First-principles data

Task: estimate the rev-vdW-DF2 result for 3R-zirconium dichloride in R3m.
Answer: closest Cl–Cl separation 3.388 Å, closest Cl-Zr contact 2.602 Å and closest Zr–Zr separation 3.388 Å

Task: estimate the rev-vdW-DF2 result for monoclinic tungsten pentachloride in C2/m (remark: open d shells are described poorly without a U).
Answer: closest Cl–Cl separation 3.105 Å, closest Cl-W contact 2.255 Å and closest W–W separation 3.103 Å

Q: What does rev-vdW-DF2 give for tolbachite (cupric chloride) (remark: open d shells are described poorly without a U)?
A: The closest Cl–Cl separation is 3.146 Å, the closest Cl-Cu contact is 2.289 Å and the closest Cu–Cu separation is 3.326 Å.